Computed values

We ran DFT (LDA) on TaMo₂ReSe₈ (Pmm2, no. 25) and found that its electronic DOS in a window of about ±0.4 eV centered on the Fermi energy is 0.439 states/eV per atom and its maximum atom-resolved spin moment is 0.000 μB. We ran DFT (PBEsol) on Sc4Hf4Bi3As (I4mm) and found that its electronic DOS in a window of about ±0.4 eV centered on the Fermi energy is 0.810 states/eV per atom and its ΔE_mix vs. P4/nmm ScHfBi and P4/nmm ScHfAs is 26.14 meV per atom.